First-principles data

Within PBEsol on HSE06 geometries, Ga on In's site next to N on O's site in bixbyite In2O3 (space group Ia-3) (charge 0, spin 1/2, on the In site with 6 O at a mean 2.19 Å, about C1 symmetry, nucleus: In with 5 O at 2.15 to 2.23 Å and 1 N at 2.18 Å, 2.18 Å from the atom with the most spin) (remark: the sign means little, as η is near 1) is found to have a quadrupole coupling eQVzz/h of ¹¹⁵In of 134 MHz.